Calculated properties

thermal TiSi2 ALD on Si-terminated C49-TiSi2(021) (a < c < b) using TiF4/SiH3N(CH3)2 cycles (doses: 10 Pa for 2 s then 100 Pa for 10 s, with 5 s purges) was studied in a mean-field microkinetic model on r2SCAN+rVV10//rev-vdW-DF2 (worse than guessing on published processes) (remark: this model missed its lab check; some by-products' volatility is assumed; no growth of TiSi2, with solid C favoured; that may be false, as this functional puts deposition too far uphill), where its net growth per cycle (GPC) of Si at 200 °C equals 0.00 atoms/nm², its net growth per cycle (GPC) of Ti at 200 °C equals 0.00 atoms/nm², its net growth per cycle (GPC) of Si at 300 °C equals 0.037 atoms/nm² and its net growth per cycle (GPC) of Ti at 300 °C equals 0.018 atoms/nm².